Calculated properties

We ran r2SCAN meta-GGA on K3SrNb4O12 (No. 229) and found that its majority-minus-minority spin polarisation of the current is 0.00 %, its ħω_p (minimum over directions) is 2.94 eV, its free-carrier plasma frequency along the direction where it is highest is 2.94 eV, its ρλ product is 30.2 10⁻¹⁶ Ω m², its minimum ρλ over the transport axes is 30.2 10⁻¹⁶ Ω m² and its resistivity–mean free path product along the least favorable axis is 30.2 10⁻¹⁶ Ω m².

We ran r2SCAN meta-GGA on thiospinel CuTi2S4 and found that its majority-minus-minority spin polarisation of the current is 47 %, its ħω_p (minimum over directions) is 2.31 eV, its free-carrier plasma frequency along the direction where it is highest is 2.31 eV, its ρλ product is 27.6 10⁻¹⁶ Ω m², its minimum ρλ over the transport axes is 27.6 10⁻¹⁶ Ω m² and its resistivity–mean free path product along the least favorable axis is 27.6 10⁻¹⁶ Ω m².

When MgCd (No. 221) is calculated with r2SCAN+rVV10, the majority-minus-minority spin polarisation of the current is 0.00 %, the root-mean-square band velocity at EF is 13.58 10⁵ m/s, the ħω_p (minimum over directions) is 8.50 eV, the ρλ product is 9.5 10⁻¹⁶ Ω m², the minimum ρλ over the transport axes is 9.5 10⁻¹⁶ Ω m² and the resistivity–mean free path product along the least favorable axis is 9.5 10⁻¹⁶ Ω m².

We ran r2SCAN+rVV10 on MgBi2 (No. 227) and found that its majority-minus-minority spin polarisation of the current is 0.00 %, its root-mean-square band velocity at EF is 8.67 10⁵ m/s, its ħω_p (minimum over directions) is 6.38 eV, its ρλ product is 11.0 10⁻¹⁶ Ω m², its minimum ρλ over the transport axes is 11.0 10⁻¹⁶ Ω m² and its resistivity–mean free path product along the least favorable axis is 11.0 10⁻¹⁶ Ω m².

When zirconium monotelluride (No. 187) is calculated with r2SCAN+rVV10, the majority-minus-minority spin polarisation of the current is 0.00 %, the root-mean-square band velocity at EF is 2.83 10⁵ m/s, the ħω_p (minimum over directions) is 0.94 eV, the ρλ product is 164.4 10⁻¹⁶ Ω m², the minimum ρλ over the transport axes is 137.1 10⁻¹⁶ Ω m² and the resistivity–mean free path product along the least favorable axis is 182.6 10⁻¹⁶ Ω m².

When Sc2InTe (R-3m) is calculated with r2SCAN meta-GGA, the majority-minus-minority spin polarisation of the current is 0.00 %, the ħω_p (minimum over directions) is 2.58 eV, the free-carrier plasma frequency along the direction where it is highest is 3.45 eV, the ρλ product is 22.8 10⁻¹⁶ Ω m², the minimum ρλ over the transport axes is 19.3 10⁻¹⁶ Ω m² and the resistivity–mean free path product along the least favorable axis is 35.5 10⁻¹⁶ Ω m².

We ran r2SCAN meta-GGA on Hf5ZrN3 (No. 12) and found that its majority-minus-minority spin polarisation of the current is 0.00 %, its ħω_p (minimum over directions) is 3.06 eV, its free-carrier plasma frequency along the direction where it is highest is 5.28 eV, its ρλ product is 15.6 10⁻¹⁶ Ω m², its minimum ρλ over the transport axes is 9.0 10⁻¹⁶ Ω m² and its resistivity–mean free path product along the least favorable axis is 25.3 10⁻¹⁶ Ω m².

When SbTe2 (No. 164) is calculated with r2SCAN meta-GGA, the majority-minus-minority spin polarisation of the current is 0.00 %, the ħω_p (minimum over directions) is 7.08 eV, the free-carrier plasma frequency along the direction where it is highest is 8.31 eV, the ρλ product is 9.9 10⁻¹⁶ Ω m², the minimum ρλ over the transport axes is 8.5 10⁻¹⁶ Ω m² and the resistivity–mean free path product along the least favorable axis is 10.8 10⁻¹⁶ Ω m².

We ran r2SCAN+rVV10 on SnSe3 (P21/m) and found that its majority-minus-minority spin polarisation of the current is 0.00 %, its root-mean-square band velocity at EF is 3.63 10⁵ m/s, its ħω_p (minimum over directions) is 0.93 eV, its ρλ product is 119.1 10⁻¹⁶ Ω m², its minimum ρλ over the transport axes is 87.7 10⁻¹⁶ Ω m² and its resistivity–mean free path product along the least favorable axis is 209.3 10⁻¹⁶ Ω m².

We ran r2SCAN meta-GGA on Ni5ZnAl2 (No. 65) and found that its majority-minus-minority spin polarisation of the current is 0.00 %, its ħω_p (minimum over directions) is 2.68 eV, its free-carrier plasma frequency along the direction where it is highest is 3.96 eV, its ρλ product is 22.8 10⁻¹⁶ Ω m², its minimum ρλ over the transport axes is 16.8 10⁻¹⁶ Ω m² and its resistivity–mean free path product along the least favorable axis is 32.2 10⁻¹⁶ Ω m².

We ran r2SCAN+rVV10 on Sc2HfSe4 (No. 65) and found that its majority-minus-minority spin polarisation of the current is 0.00 %, its root-mean-square band velocity at EF is 5.20 10⁵ m/s, its ħω_p (minimum over directions) is 3.48 eV, its ρλ product is 18.5 10⁻¹⁶ Ω m², its minimum ρλ over the transport axes is 16.2 10⁻¹⁶ Ω m² and its resistivity–mean free path product along the least favorable axis is 22.1 10⁻¹⁶ Ω m².

We ran r2SCAN meta-GGA on Cu2PSe3 (No. 44) and found that its majority-minus-minority spin polarisation of the current is 0.00 %, its ħω_p (minimum over directions) is 0.91 eV, its free-carrier plasma frequency along the direction where it is highest is 4.80 eV, its ρλ product is 42.1 10⁻¹⁶ Ω m², its minimum ρλ over the transport axes is 18.2 10⁻¹⁶ Ω m² and its resistivity–mean free path product along the least favorable axis is 140.9 10⁻¹⁶ Ω m².

We ran r2SCAN meta-GGA on V3Zn (Cmmm) and found that its majority-minus-minority spin polarisation of the current is 0.00 %, its ħω_p (minimum over directions) is 3.33 eV, its free-carrier plasma frequency along the direction where it is highest is 5.37 eV, its ρλ product is 8.6 10⁻¹⁶ Ω m², its minimum ρλ over the transport axes is 6.4 10⁻¹⁶ Ω m² and its resistivity–mean free path product along the least favorable axis is 17.1 10⁻¹⁶ Ω m².

We ran r2SCAN+rVV10 on La5Sb4Te (No. 71) and found that its majority-minus-minority spin polarisation of the current is 0.00 %, its root-mean-square band velocity at EF is 6.15 10⁵ m/s, its ħω_p (minimum over directions) is 2.52 eV, its ρλ product is 42.5 10⁻¹⁶ Ω m², its minimum ρλ over the transport axes is 37.4 10⁻¹⁶ Ω m² and its resistivity–mean free path product along the least favorable axis is 48.9 10⁻¹⁶ Ω m².

We ran r2SCAN meta-GGA on Li4SrPt (No. 51) and found that its majority-minus-minority spin polarisation of the current is 0.00 %, its ħω_p (minimum over directions) is 3.24 eV, its free-carrier plasma frequency along the direction where it is highest is 4.06 eV, its ρλ product is 21.0 10⁻¹⁶ Ω m², its minimum ρλ over the transport axes is 17.4 10⁻¹⁶ Ω m² and its resistivity–mean free path product along the least favorable axis is 25.3 10⁻¹⁶ Ω m².

We ran r2SCAN meta-GGA on KNb2S4 (No. 44) and found that its majority-minus-minority spin polarisation of the current is 0.00 %, its ħω_p (minimum over directions) is 0.18 eV, its free-carrier plasma frequency along the direction where it is highest is 2.73 eV, its ρλ product is 34.4 10⁻¹⁶ Ω m², its minimum ρλ over the transport axes is 22.0 10⁻¹⁶ Ω m² and its root-mean-square band velocity at EF is 3.29 10⁵ m/s.